Calculated properties

Within rigid-ion Morse (force field), ordered Mg0.5Zn0.5SiO3 (R3, #146) (uniaxially strained by -2.4% along [11-20]) is found to have a strain energy per atom of 3.697 meV atom⁻¹ and an axial stress under uniaxial loading (tensile positive) of -5.441 GPa.

Ru5NiGe3Si3 (Imm2, #44) (under uniaxial strain of +2.4% in the [010] direction, other dimensions fixed) was studied in PET-OMAD-S (machine-learned potential), where its strain energy per atom equals 7.086 meV atom⁻¹ and its axial stress under uniaxial loading (tensile positive) equals 7.129 GPa.

AlAsO4 (I-4) (+1.6% biaxial strain in the (001) plane) was studied in GGA-PBEsol, where its strain energy per atom equals 0.511 meV atom⁻¹ and its ⟨σ∥⟩ (tension positive) equals 0.521 GPa.

Within LDA, a sheet of PbO (-1% biaxial strain in its plane) is found to have a strain energy per atom of 1.527 meV atom⁻¹ and an average in-plane stress σ2D (+ tensile, − compressive) of -0.651 N/m.

titanium dioxide(B) (C2/m, #12) (+2.4% isotropic strain within the (001) plane) was studied in PET-OMat-S (machine-learned potential), where its strain energy per atom equals 13.86 meV atom⁻¹ and its ⟨σ∥⟩ (tension positive) equals 7.211 GPa.

stannite Cu2HgGeS4 (I-42m) (+2.25% uniaxial strain along [110]) was studied in SevenNet-0+D3(BJ) (machine-learned potential), where its strain energy per atom equals 1.869 meV atom⁻¹ and its axial stress under uniaxial loading (tensile positive) equals 1.382 GPa.

wurtzite indium arsenide (P6_3mc, #186) (+1% isotropic strain within the (11-20) plane) was studied in GGA-PBEsol, where its strain energy per atom equals 1.711 meV atom⁻¹ and its ⟨σ∥⟩ (tension positive) equals 1.008 GPa.

Al3V3N8 (P-6, #174) (uniaxially strained by -1.6% along [1-100]) was studied in GGA-PBEsol, where its strain energy per atom equals 1.027 meV atom⁻¹ and its axial stress under uniaxial loading (tensile positive) equals -1.587 GPa.

Ta2WC3 (C2/m, #12) (uniaxially strained by +1.2% along [010]) was studied in PET-OMAD-S (machine-learned potential), where its strain energy per atom equals 1.673 meV atom⁻¹ and its axial stress under uniaxial loading (tensile positive) equals 4.125 GPa.

TiMoN2 (P3m1) (+2.4% biaxial strain in the (0001) plane, other dimensions held) was studied in PET-OMat-S (machine-learned potential), where its strain energy per atom equals 20.48 meV atom⁻¹ and its ⟨σ∥⟩ (tension positive) equals 12.88 GPa.

ordered Ba0.5Sr0.5TiO3 (Cm, #8) (uniaxially strained by -1% along [100]) was studied in rigid-ion Morse (force field) (remark: doubtful), where its strain energy per atom equals 0.948 meV atom⁻¹ and its axial stress under uniaxial loading (tensile positive) equals -2.506 GPa.

Within PET-OMat-S+D3(BJ) (machine-learned potential), WMoS3Se (P3m1) (+1.6% biaxial strain in the (0001) plane, other dimensions held) is found to have a strain energy per atom of 7.448 meV atom⁻¹ and a ⟨σ∥⟩ (tension positive) of 4.017 GPa.

Ga7AlSb8 (Pmm2) (-1.6% biaxial strain in the (001) plane) was studied in GGA-PBEsol, where its strain energy per atom equals 4.191 meV atom⁻¹ and its ⟨σ∥⟩ (tension positive) equals -1.430 GPa.

Within GGA-PBEsol, YGa2AlN4 (Pm, #6) (under uniaxial strain of +1.6% in the [100] direction, other dimensions fixed) is found to have a strain energy per atom of 2.311 meV atom⁻¹ and an axial stress under uniaxial loading (tensile positive) of 3.838 GPa.

Ti3Nb2Al3 (P6_3/mcm, #193) (-1.5% isotropic strain within the (10-10) plane) was studied in PET-MAD-S 1.6 (machine-learned potential), where its strain energy per atom equals 5.416 meV atom⁻¹ and its ⟨σ∥⟩ (tension positive) equals -3.275 GPa.

Within PET-OMAD-S+D3(BJ) (machine-learned potential), ordered In0.375Ga0.625Se0.75S0.25 (P3m1, #156) (biaxially strained by +2% in the (0001) plane, cell otherwise fixed) is found to have a strain energy per atom of 6.511 meV atom⁻¹ and a ⟨σ∥⟩ (tension positive) of 2.085 GPa.

GaAl3Sb4 (R3m) (-1.5% biaxial strain in the (0001) plane) was studied in PET-OMat-S (machine-learned potential), where its strain energy per atom equals 4.746 meV atom⁻¹ and its ⟨σ∥⟩ (tension positive) equals -1.720 GPa.

Within GGA-PBEsol, GaAlO3 (Cm) (-0.75% biaxial strain in the (001) plane) is found to have a strain energy per atom of 1.370 meV atom⁻¹ and a ⟨σ∥⟩ (tension positive) of -2.591 GPa.

Within GGA-PBEsol, a 2D sheet of HfZrO3Te (+1% uniaxial strain along the shortest lattice vector) is found to have a strain energy per atom of 0.846 meV atom⁻¹ and a uniaxial stress (tension positive) of 1.458 N/m.

ordered Mg0.5Cd0.25Zn0.25O (P3m1, #156) (biaxially strained by +2% in the (11-20) plane, cell otherwise fixed) was studied in WC, where its strain energy per atom equals 8.399 meV atom⁻¹ and its ⟨σ∥⟩ (tension positive) equals 5.071 GPa.

Within GGA-PBEsol, ordered In0.75Ga0.25N (Cm, #8) (+2.4% isotropic strain within the (100) plane) is found to have a strain energy per atom of 13.18 meV atom⁻¹ and a ⟨σ∥⟩ (tension positive) of 6.045 GPa.

Within CHGNet 0.3.0 (machine-learned potential), ordered Mg0.5Cd0.5Co2O4 (F-43m, #216) (biaxially strained by +1.5% in the (110) plane, cell otherwise fixed) is found to have a strain energy per atom of 0.541 meV atom⁻¹ and a ⟨σ∥⟩ (tension positive) of -1.380 GPa.

A 2D sheet of gallium selenide (+0.8% equibiaxial in-plane strain) was studied in GGA-PBEsol, where its strain energy per atom equals 0.908 meV atom⁻¹ and its average in-plane stress σ2D (+ tensile, − compressive) equals 0.728 N/m.

Within GGA-PBE, a 2D sheet of zirconium diselenide (-1.2% uniaxial strain along the shortest lattice vector) is found to have a strain energy per atom of 1.212 meV atom⁻¹ and a uniaxial stress (tension positive) of -0.769 N/m.

sigma-Ta2Al (P42/mnm) (+1% uniaxial strain along [110], other dimensions held) was studied in MACE-MPA-0 (machine-learned potential), where its strain energy per atom equals 1.525 meV atom⁻¹ and its axial stress under uniaxial loading (tensile positive) equals 2.846 GPa.

Within GGA-PBE, a 2D sheet of tungsten disulfide (+1% equibiaxial in-plane strain) is found to have a strain energy per atom of 3.186 meV atom⁻¹ and an average in-plane stress σ2D (+ tensile, − compressive) of 1.701 N/m.

Within PET-OMAD-S (machine-learned potential), ordered BaHf0.25Zr0.75O3 (Im-3m, #229) (biaxially strained by +2% in the (001) plane, cell otherwise fixed) is found to have a strain energy per atom of 13.14 meV atom⁻¹ and a ⟨σ∥⟩ (tension positive) of 6.848 GPa.

ordered Mg0.75Zn0.25O (Pm-3m, #221) (uniaxially strained by -4.5% along [111]) was studied in GGA-PBE, where its strain energy per atom equals 18.63 meV atom⁻¹ and its axial stress under uniaxial loading (tensile positive) equals -13.14 GPa.

ordered Hf0.5Ti0.5O2 (P2_12_12, #18) (+3% shear, axes [100] and [010]) was studied in LDA, where its strain energy per atom equals 3.483 meV atom⁻¹ and its τ equals 3.444 GPa.

ordered Zr0.2Ti0.8N (C2/m, #12) (uniaxially strained by -1% along [010]) was studied in PET-OMat-S (machine-learned potential), where its strain energy per atom equals 1.131 meV atom⁻¹ and its axial stress under uniaxial loading (tensile positive) equals -3.612 GPa.

Sr3ZrTi2O9 (P-3m1, #164) (uniaxially strained by -3% along [0001]) was studied in SevenNet-0 (machine-learned potential), where its strain energy per atom equals 8.128 meV atom⁻¹ and its axial stress under uniaxial loading (tensile positive) equals -6.608 GPa.

Within MACE-MPA-0 (machine-learned potential), Ba2ZnN2 (I4/mmm, #139) (-3% isotropic strain within the (100) plane) is found to have a strain energy per atom of 14.78 meV atom⁻¹ and a ⟨σ∥⟩ (tension positive) of -3.514 GPa.